DFT results

1. Hf8Sn(100) slab [I4/mmm], 18.9 Å thin film: HSE workfunction 3.5 eV
2. MoRu2(0001) slab [P63/mmc], 6.5 Å thin film: HSEsol workfunction 4.4 eV